formula	space group	theory	remark	result
IrRh5Co4	Cmmm	DFT-PBEsol	not the ground state	density of states within about 0.4 eV of the Fermi level 1.492 states/eV per atom; spin polarisation near the Fermi level -1.89 %; shear modulus (Hill average) 154.8 GPa; Young's modulus (Hill average) 387.6 GPa; highest zone-centre vibration of the computed cell 263.5 cm⁻¹; largest spin moment on one atom 1.245 μB
V4PdPt	P2/m	DFT-PBEsol	-	density of states within about 0.4 eV of the Fermi level 1.025 states/eV per atom; highest zone-centre vibration of the computed cell 303.5 cm⁻¹